crystal & space group & functional & N(E) within ~0.2 eV of E$_{F}$ [states/eV per atom] \\
\hline
HgWN$_{2}$ & P6$_{3}$/mmc & LDA & 0.351 \\